Formula, Space group, Case, Theory, Result
Bi4As2Se3, "P-3m1, trigonal", -, vdW-DF3-opt2, net magnetic moment 0.0 μB per atom
BiScO3 (bismuth scandate), "R3c, rhombohedral", (01-12) facet, r²SCAN+rVV10, surface energy 0.9 J/m²
LiCoAs, "P4/nmm, tetragonal", -, r²SCAN+rVV10, volume 14 Å³ per atom
K2Y2B2P4O16(OH)2, "P-1, triclinic", -, r2SCAN, electronic permittivity by r2SCAN 2.51